Computed values

BaS2 (Cmcm), (001) surface, 15.0 Å film by r²SCAN -> VBM depth below vacuum 3.92 eV
B2V3(1 0 0) slab (P4/mbm, tetragonal), 11.4 Å thick film by LDA -> calculated band gap 0.00 eV [experiment: bulk B2V3 (P4/mbm): band gap 0 eV (metallic, no gap)]
Al3Pt2 (P-3m1, trigonal) by PBEsol -> average DOS within approximately ±0.2 eV of the Fermi level 0.172 states/eV per atom
GaGe2SbSe3Te2 (P3m1, trigonal) by r²SCAN (remark: doubtful: it includes the strain energy of another functional's geometry) -> E_f -0.16 eV per atom
ScTaFeCo (P4mm), (110) surface, 4.3 Å film by PBE -> specific surface energy 1.85 J/m^2
B2Ir2Zn (I4/mmm, tetragonal), Al_Zn defect, 1/5 substitution by PBEsol -> a-axis lattice constant 2.974 Å, unit-cell edge length c 12.49 Å, average distance from the dopant site to its 12 nearest neighbors 2.739 Å, volume change per atom 0.301 %
FeNi4Pd2Pt (P4mm, tetragonal) by PBEsol -> average DOS within approximately ±0.4 eV of the Fermi level 1.205 states/eV per atom, spin polarization near the Fermi level -41.89 %, maximum site-projected spin moment 2.938 Bohr magnetons
Sn2GeSi (P3m1), neutral Sn vacancy (next to 1 Ge and 3 Sn), 36-atom cell, from the pure elements by PBE -> energy of formation -0.03 eV
Hf2Zr4C3N3 (C2/m) by MACE-MPA-0 (machine-learned potential) -> atomic volume 12.5 Å3/atom
CoLa2Ni7Zn2 (P-6m2, hexagonal) by SCAN -> average DOS within approximately ±0.4 eV of the Fermi level 0.762 states/eV per atom, spin polarization near the Fermi level -35.68 %, maximum site-projected spin moment 1.533 Bohr magnetons
Cd3S2Se (P-3m1, trigonal) by PBEsol -> E_f -0.53 eV per atom
Ag2CdO4Ti (P-3m1, trigonal), Ta_Ti defect, 1/4 substitution by PBEsol -> ΔE_sub 1.97 eV